Calculated properties

diffusion of the pair of substitutional P and a vacancy on Si sites along the (103)[010] symmetric tilt grain boundary in C11b WSi2 by PBEsol (remark: not checked against measurements) => segregation energy of the defect from the WSi₂ lattice interior (negative = trapped at the boundary) -1.13 eV
diffusion of the Si self-interstitial along the coincidence interface of tetragonal WSi2(110) with Ti-terminated TiN(111), matched at 4:9 surface cells, rotated by 0.2°, TiN strained by 1.2% and 0.4% by RPBE (remark: the same calculation in r2SCAN missed its lab check; an idealized interface) => segregation energy of the defect from the WSi₂ lattice interior (negative = trapped at the boundary) -2.48 eV
diffusion of the Si vacancy along the coincidence interface of tetragonal WSi2(110) with Si-terminated 3C-SiC(111), matched at 4:9 surface cells, rotated by 0.2°, SiC strained by -1.7% and -2.5% by r2SCAN (remark: this method missed its lab check; an idealized interface) => segregation energy of the defect from the WSi₂ lattice interior (negative = trapped at the boundary) 0.07 eV